| crystal | system | functional | remark | ⁷¹Ga quadrupolar coupling constant C_Q [MHz] |
|---|---|---|---|---|
| amorphous InGaZnO4 of low density (5.24 g/cm³) | Ga atom (bonded to 4 O; 2.94 Å from the defect) at interstitial H (charge -1; as H on metal; nearest metals Zn at 1.6 Å, In at 2.0 Å, Ga at 2.9 Å, Ga at 3.1 Å and In at 3.3 Å) | LAK on r²SCAN geometries | such values missed their lab check; a learned potential made the glass; usually not the lowest form at this charge | -25.1 |